Compound & Symmetry & Theory & Electron effective mass [m0] \\
\hline
Cs₂HgPdF₆ & I4/mmm, no. 139 & DFT-r2SCAN & 1.80 \\